Computed values

We ran RPA@r2SCAN on CoNi2InSb (space group P3m1) and found that its formation energy is 0.0 eV per atom.

When Hf2ZrSnS8 (space group P1) is calculated with SevenNet-l3i5+D3(BJ) (machine-learned potential), the formation energy is -1.4 eV per atom.

When Tl2GeClBr5 (space group I4mm) is calculated with LDA (remark: doubtful: it includes the strain energy of another functional's geometry), the formation energy is -0.9 eV per atom.

We ran r2SCAN on RbLi2InF6 (space group R-3) and found that its formation energy is -3.0 eV per atom.

We ran r2SCAN on Ta3TiC4 (space group Pm-3m) and found that its formation energy is -0.9 eV per atom.

When Pt2Pd3Cu (space group P4/mmm) is calculated with WC (remark: doubtful: it includes the strain energy of another functional's geometry), the formation energy is 0.0 eV per atom.

When LaPd (space group P6_3/mmc) is calculated with HSE06, the formation energy is -0.9 eV per atom. In experiments on LaPd (Cmcm), the formation enthalpy is -150 kJ/mol (298 K, high temperature calorimetry).

We ran r2SCAN on Mn3Fe2Co2 (space group Fmmm) and found that its formation energy is 0.1 eV per atom.

When Ta2Co3Al3 (space group P4mm) is calculated with r2SCAN, the formation energy is -0.2 eV per atom.

When Ga2AlSb3 (space group F222) is calculated with r2SCAN (remark: doubtful: it includes the strain energy of another functional's geometry), the formation energy is 0.1 eV per atom.

We ran rev-vdW-DF2 on GaAlN2 (space group P63mc) and found that its formation energy is -0.8 eV per atom.

We ran GAM on Sr2RhFeSi2 (space group P-4m2) and found that its formation energy is -0.2 eV per atom.

When TaNb2Mo13 (space group P4/mmm) is calculated with HSE06, the formation energy is -0.1 eV per atom.

When IrRhZnAl (space group P4_222) is calculated with AM05 (remark: doubtful: it includes the strain energy of another functional's geometry), the formation energy is -0.7 eV per atom.

When Ca2TiGeO6 (space group I4/m) is calculated with MACE-MPA-0 (machine-learned potential), the formation energy is -2.8 eV per atom.

We ran PET-MAD-S 1.6 (machine-learned potential) on HgCdSTe (space group R3m) and found that its formation energy is -0.4 eV per atom.

We ran PBEsol on Na4SrCS (space group P-6m2) and found that its formation energy is 0.1 eV per atom.

We ran TM on ThCu2As2 (space group P-3m1) and found that its formation energy is -0.6 eV per atom.

When Sc5Cu4Al (space group P4/mmm) is calculated with HSE06, the formation energy is -0.3 eV per atom.

When ZnAl2Se4 (space group R-3m) is calculated with rev-vdW-DF2, the formation energy is -0.7 eV per atom.

When Sr2LaRuO6 (space group P-1) is calculated with PBEsol, the formation energy is -2.4 eV per atom.

When Ba2NiO2F2 (space group I4/mmm) is calculated with PBEsol, the formation energy is -2.5 eV per atom.

We ran MACE-MPA-0 (machine-learned potential) on VWFe2Co8 (space group P-4m2) and found that its formation energy is 0.0 eV per atom.

We ran LDA on Ge6SnSe8 (space group R-3) (remark: doubtful: it includes the strain energy of another functional's geometry) and found that its formation energy is -0.2 eV per atom.